1. fcc Cu Σ5(001) twist GB with S solute, solute coverage 1.56 atoms/nm²: RPBE (remark: the same calculation in r2SCAN missed its lab check) segregation energy at the most stable site, relative to the most stable site in bulk Cu (negative = bound) -0.58 eV